First-principles data

When CoAuSn2 (space group P-3m1) is calculated with PBEsol (remark: without LO-TO splitting), the top optical phonon is 232 cm-1. We ran PBEsol on LuMoN3 (space group Cmcm) (remark: without LO-TO splitting) and found that its top optical phonon is 915 cm-1. We ran PET-MAD-S 1.6+D3(BJ) (machine-learned potential) on Kr (space group P63/mmc) (at 3 GPa) (remark: without LO-TO splitting) and found that its top optical phonon is 112 cm-1. When GeSiC2 (space group P-4m2) (at 4 GPa) is calculated with PBEsol (remark: without LO-TO splitting), the top optical phonon is 796 cm-1.